Calculated properties

| crystal | symmetry | case | theory | surface energy [J/m2] |
|---|---|---|---|---|
| ZnCdGeSe4 | I-4 | (211)-oriented surface | r²SCAN | 0.42 |